When orthorhombic perovskite CaCrO3 is calculated with r2SCAN+U, the largest spin moment within a sphere is 1.63 μB, the mean spin splitting in the top 1 eV of filled states is 0.014 eV and the mean spin splitting in the bottom 1 eV of empty states is 0.012 eV. In experiments on it, the ordered moment is 1.09 μB (orthorhombic perovskite, for Cr).